Calculated properties

crystal, case, theory, remark, "log10 uptake-rate ratio, Ru(0001) over TiO2, at 150 °C (lower bound)", "maximum log10 ratio of uptake rates, Ru(0001) over TiO2, at 150 °C (upper bound)"
bare Ru(0001) versus amorphous TiO2 with 4.1 OH per nm², "initial uptake of bis(ethylcyclopentadienyl)ruthenium after the inhibitor butanal (100 Pa; a full layer wherever it stays), precursor at 10 Pa", transition-state theory on optB88-vdW//r2SCAN+rVV10 (no better than guessing on published processes), "r2SCAN+rVV10 missed its lab check on sticking probabilities; first steps on ideal surfaces, not a film's selectivity; one patch of a glass that a learned potential made; the limits are for a further step that takes 1 s or no time; this approach missed its lab check on selectivity; uptake on Ru(0001) is rough; uptake on TiO2 is rough", -11.0, 0.5